According to PBEsol (partly with r²SCAN force constants) + T-matrix and Boltzmann transport, a substitutional Sc atom (ScC) in diamond (carbon) (charge state -1, free-carrier scattering neglected, defect concentration 1 × 10²⁰ cm⁻³) (remark: the same calculation in r2SCAN missed its lab check on dopants that give free carriers; may not be converged in the phonon mesh; from a small supercell, whose images affect the defect strongly) has a lattice thermal conductivity at 300 K (free paths limited by boundaries to 20 nm) of 61.3 W/(m K), a lattice thermal conductivity at 300 K (free paths limited by boundaries to 100 nm) of 157 W/(m K) and a lattice thermal conductivity at 300 K (free paths limited by boundaries to 1000 nm) of 283 W/(m K).
At the DD-r²SCAN level, a vacancy of Ga next to a vacancy of O in InGaZnO4 (P2/m) (with its cations ordered, on the O site with 2 Ga + 2 Zn neighbours at a mean 1.99 Å, net spin 2 μB at charge +1 and 1 μB at charge 0) (remark: one charge is never the lowest (negative U); such barriers missed their lab check, and real ones can be far lower) shows a Marcus capture barrier (electron capture at charge +1) of 0.37 eV and a Marcus capture barrier (hole capture at charge 0) of 0.02 eV.
At the r²SCAN+rVV10 with HSE06 band edges level, C on the Se site (CSe) in cristobalite-like germanium diselenide (No. 122) (growth conditions chosen to minimise the dopant's formation energy, chemical potentials of 0 eV (C) and -0.42 eV (Se) referenced to the elements) (remark: not checked against measurements) shows a formation energy with Fermi level at valence band top (charge 0) of 4.25 eV, a formation energy with Fermi level at valence band top (charge -1) of 5.00 eV, a formation energy with Fermi level at valence band top (charge -2) of 6.49 eV and a formation energy with Fermi level in mid gap of 3.82 eV.
At the BEEF-vdW on rev-vdW-DF2 geometries level, an ordered monolayer of the thiol C6H5F9S (R-SH → RS* + H*, R = 1H,1H,2H,2H-perfluorohexyl, H* on a surface anion) on clean monoclinic WO<sub>3</sub>(001) (remark: this kind of calculation missed its lab check; at one density or more, protons moved, so the layer isn't quite the equation's product) shows a packing density with the lowest energy per molecule (out of 1.84 and 3.69) of 3.69 molecules/nm².